crystal & space group & theory & E$_{form}$ [eV/atom] \\
\hline
AgK$_2$I & R$\bar{3}$m & r²SCAN+rVV10 & -0.69 \\
IrCoTi$_2$P$_2$ & Pmc2$_1$ & r2SCAN & -1.13 \\
NH$_4$FeCl$_3$ & Cm & r²SCAN+rVV10 & -0.86 \\
PbBaLi$_2$O$_4$ & C2/m & r2SCAN & -1.83 \\